Simulation summary

## [Sr(H2O)9]²⁺ in aqueous solution, tricapped trigonal prismatic, singlet
B3LYP-D4/C-PCM with no outer waters results
shortest Sr–OH2 bond length: 2.649 Å
longest Sr–O(H2O) bond: 2.705 Å

## third intermediate in the aqueous cleavage of the Si-N bond of SiF3-NHSiH3 (a cluster model of silicon nitride) by water (helped by ethylenediamine), 3 further explicit waters, etchant at 1 mol/L, associative path; at this point: adduct
B3LYP-D4/C-PCM results
length of the Si–N bond to the leaving group: 1.957 Å
length of the new Si-O bond: 1.626 Å
new bond–leaving group bond angle: 89 °